DFT results

r²SCAN-D4/SMD//B3LYP-D4 with no outer waters run on the aqueous conversion of [Co(C5H7O2)(H2O)4]²⁺ (octahedral, singlet, ligand bound by 2 carbonyl O) to [Co(C5H7O2)(H2O)4]²⁺ (octahedral, quintet, ligand bound by 2 carbonyl O), ligand, in any protonation state: acetylacetonate (remark: not checked against measurements) finished: standard Gibbs energy change at 25 °C = 36.1 kJ/mol
ωB97M-V/SMD//B3LYP-D4 with no outer waters run on aqueous conversion of [WF4(H2O)2] (octahedral, triplet) to [WF4(H2O)3] (capped trigonal prismatic, triplet), balancing H2O in the liquid state (remark: not checked against measurements) finished: standard Gibbs energy change at 25 °C = 41.7 kJ/mol
ωB97M-V/SMD//B3LYP-D4 with no outer waters run on aqueous conversion of [Sc(C6H5O2)(H2O)6]²⁺ (pentagonal bipyramidal, singlet, ligand bound by 1 phenolic O, protonated at phenolic O) to [Sc(C6H5O2)(H2O)5]²⁺ (octahedral, singlet, ligand bound by 1 phenolic O, protonated at phenolic O), balanced by liquid water; ligand, in any protonation state: catecholate (remark: not checked against measurements) finished: standard Gibbs energy change at 25 °C = -8.1 kJ/mol
r²SCAN-D4/SMD//B3LYP-D4 with no outer waters run on aqueous conversion of [Zr(C4H4O6)(OH)(H2O)4]⁺ (distorted pentagonal bipyramidal, singlet, ligand bound by 1 alcohol O and 1 carboxyl O, protonated at alcohol O and carboxyl O) to [Zr(C4H4O6)(OH)(H2O)5]⁺ (dodecahedral, singlet, ligand bound by 1 alcohol O and 1 carboxyl O, protonated at alcohol O and carboxyl O), balanced by liquid water; ligand, in any protonation state: L-tartrate (remark: not checked against measurements) finished: standard Gibbs energy change at 25 °C = 14.7 kJ/mol
r²SCAN-D4/SMD//B3LYP-D4 with no outer waters run on aqueous conversion of [Ag(NO3)2(H2O)2]⁻ (roughly seesaw, singlet, ligand bound by 2 O) to [Ag(NO3)2(H2O)]⁻ (seesaw, singlet, ligand bound by 3 O), balanced by liquid water; ligand, in any protonation state: nitrate (remark: not checked against measurements) finished: standard Gibbs energy change at 25 °C = -10.1 kJ/mol
ωB97M-V/SMD//B3LYP-D4 with no outer waters run on aqueous conversion of [Ir(C2H7NO)(H2O)4]³⁺ (octahedral, singlet, ligand bound by 1 alcohol OH and 1 amine N, protonated at coordinated alcohol O) to [Ir(C2H7NO)(H2O)5]³⁺ (octahedral, singlet, ligand bound by 1 amine N, protonated at alcohol O), balanced by liquid water; ligand, in any protonation state: ethanolamine (remark: not checked against measurements) finished: standard Gibbs energy change at 25 °C = 16.4 kJ/mol
ωB97M-V/SMD//B3LYP-D4 with no outer waters run on aqueous conversion of [Mn(C2H3N3)2(H2O)4]²⁺ (octahedral, sextet, ligand bound by 2 ring N, protonated at ring N ×2) to [Mn(C2H3N3)2(H2O)3]²⁺ (trigonal bipyramidal, sextet, ligand bound by 2 ring N, protonated at ring N ×2), balanced by liquid water; ligand, in any protonation state: 1,2,4-triazole (remark: not checked against measurements) finished: standard Gibbs energy change at 25 °C = 19.8 kJ/mol
ωB97M-V/SMD//B3LYP-D4 with no outer waters run on the aqueous conversion of [VO(C2H5O7P2)(OH)(H2O)2]²⁻ (distorted octahedral, doublet, ligand bound by 2 phosphoryl O, protonated at alcohol O and phosphoryl O) to [VO(C2H5O7P2)(OH)(H2O)]²⁻ (square pyramidal, doublet, ligand bound by 2 phosphoryl O, protonated at alcohol O and phosphoryl O), balanced by liquid water; ligand, in any protonation state: 1-hydroxyethane-1,1-diphosphonate (remark: not checked against measurements) finished: standard Gibbs energy change at 25 °C = 4.6 kJ/mol
LC-ωPBE-D3(BJ)/SMD//B3LYP-D4 with no outer waters run on aqueous conversion of [Cu(C5HF6O2)(H2O)4]⁺ (octahedral, doublet, ligand bound by 2 carbonyl O) to [Cu(C5HF6O2)(H2O)2]⁺ (square planar, doublet, ligand bound by 2 carbonyl O), balanced by liquid water; ligand, in any protonation state: hexafluoroacetylacetonate (remark: not checked against measurements) finished: standard Gibbs energy change at 25 °C = 6.2 kJ/mol
LC-ωPBE-D3(BJ)/SMD//B3LYP-D4 with no outer waters run on aqueous conversion of [AsO2(HPO4)(OH)]²⁻ (tetrahedral, singlet, ligand bound by 1 phosphoryl O, protonated at phosphoryl O) to [As(PO4)(OH)4]²⁻ (trigonal bipyramidal, singlet, ligand bound by 1 phosphoryl O), balanced by liquid water; ligand, in any protonation state: phosphate (remark: not checked against measurements) finished: standard Gibbs energy change at 25 °C = 26.1 kJ/mol
PBE0-D3(BJ)/SMD//B3LYP-D4 with no outer waters run on aqueous conversion of [Cd(CH2N5)2(H2O)4] (distorted octahedral, singlet, ligand bound by 2 ring N) to [Cd(CH2N5)2(H2O)3] (trigonal bipyramidal, singlet, ligand bound by 2 ring N), balanced by liquid water; ligand, in any protonation state: 5-aminotetrazolate (remark: not checked against measurements) finished: standard Gibbs energy change at 25 °C = -1.5 kJ/mol